Calculations on RuPtRh4Co2Al8 (P2/m) with r²SCAN yield a volume of 12.9 Å³/atom.